| formula | functional | remark | result |
|---|---|---|---|
| crystalline PdTi on amorphous Al2O3 with 2 O/nm² between them | r2SCAN meta-GGA | a learned potential made the glass; this method failed its lab check | effective gate work function φ_m,eff 4.287 eV |
| Si0.90625Ge0.0625Sn0.03125/Si0.78125Ge0.21875 on Si0.75Ge0.25(001) | HSE06+SOC | - | conduction band offset (Si₀.₇₈₁₂₅Ge₀.₂₁₈₇₅ relative to Si₀.₉₀₆₂₅Ge₀.₀₆₂₅Sn₀.₀₃₁₂₅) 0.062 eV; valence band offset (Si₀.₉₀₆₂₅Ge₀.₀₆₂₅Sn₀.₀₃₁₂₅ relative to Si₀.₇₈₁₂₅Ge₀.₂₁₈₇₅) -0.029 eV; theoretical E_g(Si₀.₉₀₆₂₅Ge₀.₀₆₂₅Sn₀.₀₃₁₂₅) 0.990 eV; theoretical E_g(Si₀.₇₈₁₂₅Ge₀.₂₁₈₇₅) 1.023 eV |
| cubic CuBr (110)/tetragonal CuInSe₂ (110) | r2SCAN+rVV10 with HSE06 band edges | not checked against measurements | valence band offset (CuBr relative to CuInSe₂) -0.23 eV; conduction band offset (CuBr relative to CuInSe₂) 1.22 eV |
| MAX-phase Ti₂AlN (0001)/orthorhombic LaOS (111) interface | r2SCAN+rVV10 | - | closest atomic contact across the interface 2.38 Å; interface dipole Δ 1.33 eV |
| tetragonal ZrSiS (001)/cubic CaS (100) interface | r2SCAN+rVV10 | - | closest atomic contact across the interface 3.08 Å; interface dipole Δ 0.18 eV |
| orthorhombic AlGaN₂ (010)/hexagonal Co (10-11) interface | r2SCAN+rVV10 | an idealized interface; this method failed its lab check | inverse interfacial capacitance density at fixed ionic positions -1.4 m²/F; added EOT (electronic response only) -0.5 Å |
| Si (110)–Er₃Si₅ interface, with Ti segregated at the interface | r2SCAN with HSE06 band edges | this method failed its lab check; 4f levels left out | electron Schottky barrier 0.59 eV; hole Schottky barrier 0.53 eV |
| Al₃Sc (111)–C40-structured VSi₂ (0001) interface | r2SCAN+rVV10 | - | ideal work of separation 2.83 J m⁻²; work of adhesion (capped at twice the metal surface energy) 2.83 J m⁻²; equilibrium wetting angle θ_eq 27 °; equilibrium interfacial distance d_0 2.14 Å |